DFT results

monoclinic HfO$_2$ [P2$_1$/c, #14], complex of Zr substituting for Hf and Si substituting for Hf, charge -1, spin 1/2, about C1 symmetry, nucleus: O with 1 Si at 1.67 Å and 2 Hf at 2.10 to 2.18 Å, 1.67 Å from the atom with the most spin by r2SCAN on HSE06 geometries -> ¹⁷O nuclear quadrupole coupling e²Qq/h -2.78 MHz, site spin magnetisation (Voronoi-cell integration) 0.052 electrons
corundum (Al$_2$O$_3$), complex of Ga substituting for Al and C substituting for O, charge +3, spin 1/2, about C1 symmetry, nucleus: O with 1 C at 1.42 Å and 3 Al at 1.95 to 2.08 Å, 1.42 Å from the atom with the most spin by r2SCAN on HSE06 geometries -> ¹⁷O nuclear quadrupole coupling e²Qq/h -7.85 MHz, site spin magnetisation (Voronoi-cell integration) 0.071 electrons